Simulation summary

r2SCAN gives the (010) face of SbGaS₂Te [Cc, monoclinic] (13.9 Å thin film) (remark: doubtful: it includes the strain energy of another functional's geometry) a surface energy of 0.11 J/m2.
PBEsol+D3(BJ) predicts that the (001) face of SrMgSn [Pnma, orthorhombic] (8.7 Å thin film) (remark: doubtful: it includes the strain energy of another functional's geometry) has a surface energy of 1.11 J/m2.
MACE-MPA-0 (machine-learned potential) gives the (110) face of Heusler VNi₂Al (4.1 Å thin film) a surface energy of 1.75 J/m2.
HSE12 gives the (010) face of Ti₃Ir₂NiIn₂Al [Amm2, orthorhombic] (19.0 Å thin film) (remark: doubtful: it includes the strain energy of another functional's geometry) a surface energy of 2.12 J/m2.
MACE-MPA-0 (machine-learned potential) predicts that the (100) face of Mg₃WRh₄ [I4/mmm, tetragonal] (8.7 Å thin film) has a surface energy of 1.54 J/m2.
HSE06 gives the (001) face of YZr₅Zn₆ [Immm, orthorhombic] (14.1 Å thin film) (remark: doubtful: it includes the strain energy of another functional's geometry) a surface energy of 1.83 J/m2.
vdW-DF-C09 gives the (110) face of CuAu-type LiBi (21.3 Å thin film) (remark: doubtful) a surface energy of 0.57 J/m2.
HSE06 predicts that the (110) face of ZrAuZn₂ [Fm3̄m, cubic] (6.7 Å thin film) (remark: doubtful: it includes the strain energy of another functional's geometry) has a surface energy of 1.28 J/m2.
PET-OMat-S (machine-learned potential) predicts that the (110) face of MgScCuZn [F4̄3m, cubic] (9.0 Å thin film) has a surface energy of 1.13 J/m2.
MS0 predicts that the (110) face of PdNi₂Al₃ [P4/mmm, tetragonal] (8.2 Å thin film) (remark: doubtful: it includes the strain energy of another functional's geometry) has a surface energy of 1.69 J/m2.
PET-MAD-S 1.6 (machine-learned potential) predicts that the (110) face of LiPdH [P4/mmm, tetragonal] (15.6 Å thin film) has a surface energy of 0.94 J/m2.
PET-OMAD-S (machine-learned potential) predicts that the (112̄0) face of Ag₃Cu [P6̄m2, hexagonal] (5.6 Å thin film) has a surface energy of 1.22 J/m2.
r²SCAN+SOC predicts that the (100) face of Sc₅AsTe₅ [C2/m, monoclinic] (6.0 Å thin film) (remark: doubtful: it includes the strain energy of another functional's geometry) has a surface energy of 1.00 J/m2.
SevenNet-l3i5 (machine-learned potential) gives the (112̄0) face of RbLiSnF₆ [P312, trigonal] (8.1 Å thin film) a surface energy of 0.65 J/m2.
HSE06 predicts that the (101̄0) face of RhZn₂Al₆ [P6̄2m, hexagonal] (6.1 Å thin film) (remark: doubtful: it includes the strain energy of another functional's geometry) has a surface energy of 0.90 J/m2.
MACE-MPA-0 (machine-learned potential) gives the (100) face of MoNi₈ [I4/mmm, tetragonal] (3.7 Å thin film) a surface energy of 2.32 J/m2.
PET-MAD-S 1.6 (machine-learned potential) predicts that the (100) face of Ag₃Sn [I4/mmm, tetragonal] (8.4 Å thin film) has a surface energy of 0.82 J/m2.
PBEsol predicts that the (010) face of Hf₂Ti₃Ge₄ [P2₁/c, monoclinic] (3.4 Å thin film) has a surface energy of 2.32 J/m2.
mBEEF predicts that the (100) face of TlFeS₂ [C2/m, monoclinic] (15.1 Å thin film) (remark: not the ground state; doubtful: it includes the strain energy of another functional's geometry) has a surface energy of 0.15 J/m2.
r2SCAN gives the (010) surface of CdZn2S3 [Cc] (5.9 Å film) a surface energy of 0.54 J/m2.
HSE06 predicts that the (100) face of NbFeGe [Pnma, orthorhombic] (12.5 Å thin film) (remark: doubtful: it includes the strain energy of another functional's geometry) has a surface energy of 2.78 J/m2.
LDA gives the (010) face of TiPt₂ [Immm, orthorhombic] (7.5 Å thin film) (remark: doubtful: it includes the strain energy of another functional's geometry) a surface energy of 3.16 J/m2.
MACE-MPA-0 (machine-learned potential) predicts that the (010) face of FeIr₅ [Cm, monoclinic] (4.1 Å thin film) has a surface energy of 2.69 J/m2.
LDA predicts that the (100) face of RbLiCl₂ [Cmcm, orthorhombic] (4.1 Å thin film) (remark: doubtful: it includes the strain energy of another functional's geometry) has a surface energy of 0.37 J/m2.
r2SCAN gives the (101) surface of CaCl2 [P42/mnm] (3.5 Å film) a surface energy of 0.37 J/m2.
r2SCAN gives the (112̄0) face of La₄N₂O [R3̄m, rhombohedral] (3.6 Å thin film) a surface energy of 0.57 J/m2.
r²SCAN+D4 gives the (100) face of CdZn₂SeTe₂ [I4̄m2, tetragonal] (4.3 Å thin film) a surface energy of 0.34 J/m2.
PBEsol predicts that the (112̄0) face of Mn₂ZnC [R3m, rhombohedral] (8.4 Å thin film) has a surface energy of 2.33 J/m2.
r2SCAN predicts that the (100) face of Na₃GaI₄ [I4/mmm, tetragonal] (16.0 Å thin film) has a surface energy of 0.12 J/m2.
r²SCAN+D4 gives the (100) face of Bi₂O₂Se [C2/c, monoclinic] (12.4 Å thin film) a surface energy of 0.33 J/m2.
r2SCAN gives the (001) face of YAl₃O₆ [C2/c, monoclinic] (10.2 Å thin film) a surface energy of 1.58 J/m2.
PBEsol predicts that the (101̄1) face of Co₅Te₆ [R3̄, rhombohedral] (16.2 Å thin film) has a surface energy of 0.72 J/m2.